NaCl-type CeSb, (110)-oriented surface, 13.3-Å-thick slab by GGA-PBEsol => net moment 0.4 μB per atom
YUO₄ in No. 141, neutral lithium at an interstitial site (Liᵢ), 24-atom supercell by LDA+U (remark: doubtful) => density of states within about 0.4 eV of the Fermi level 0.126 states/eV per atom, spin polarisation near the Fermi level 97.58 %
Ta₂W₃S₈Se₂ in No. 8 by BEEF-vdW => density of states within about 0.4 eV of the Fermi level 0.248 states/eV per atom
CoPt₄Cu₅ in No. 2, (100)-oriented surface, 8.5-Å-thick slab by r²SCAN+rVV10 => work function 5.0 eV
CaIn₂Ir₄Sn₄, (001) thin film, ~14 Å thick, indexed on the ordered crystal's axes, outermost Sn replaced by Ga by HSE12 => work function 4.4 eV
Zn₇S₆Te in No. 8, neutral vacant sulfur site (Vac_S) (site 5 of 6), 42-atom supercell by revPBE0 => calculated widest gap near the Fermi level 3.076 eV, calculated gap between filled and empty levels 3.076 eV
Cs₄BaCaCl₄IBr₃ in No. 38 by MACE-MPA-0 (machine-learned potential) => energy of formation -2.2 eV per atom
AlB2-type CrB₂, (112̄0)-oriented surface, 5.9-Å-thick slab by GGA-PBEsol => calculated band gap 0.0 eV [experimental value: bulk CrB2 (P6/mmm): band gap 0 eV (a metal, no gap)]
CuCd₆InO₈ in No. 111, neutral vacant oxygen site (Vac_O) (next to 3 Cd and 1 In), supercell size: 32 atoms, reference: pure elements by MACE-MPA-0 (machine-learned potential) => defect formation energy 2.9 eV
Nb₃Mo₃SnGe in No. 146, substitutional antimony impurity at the tin site (Sb_Sn), site fraction 1/4 by HSE => density of states within about 0.4 eV of the Fermi level 0.330 states/eV per atom
Zr₄N₃ in No. 139 by GGA-PBEsol => energy of formation -1.7 eV per atom
Ba₆Ni₅O₁₅ in No. 155, substitutional palladium impurity at the nickel site (Pd_Ni) (site 2 of 3), site fraction 1/5 by r²SCAN => net spin moment of the cell 2 μB, largest spin moment on one atom 1.618 μB